Simulation summary

At the DFT (r2SCAN) level, chalcopyrite copper aluminum disulfide shows a theoretical density of 3.50 g/cm³, a formation energy ΔEcp relative to the most competing phases of -62 meV/atom and a cohesive energy per atom of 4.32 eV/atom. Experimentally, it has a density of 3.47 g/cm³ (chalcopyrite).
At the DFT (r2SCAN) level, ZrTaCN (space group R3m) shows a net magnetization of 0.0 μB per atom.